Computed values

compound & case & theory & remark & solution energy (taking up rutile SnO2 and giving off monoclinic ZrO2) [eV per Sn] & vacuum-level offset of the doped film minus that of the undoped film (dopant-side face relative to the opposite face) [eV] \\
\hline
freestanding (100)-oriented ZrO$_2$ thin film 6 cation layers thick, cut from the ferroelectric orthorhombic Pca2_1 phase & P along c, 1×2 supercell, clean faces, 1 Sn_Zr per 51 Å² cell, dopants in the subsurface cation layer & PBEsol on r²SCAN+rVV10 geometries & not checked against measurements & 0.181 & 0.18 \\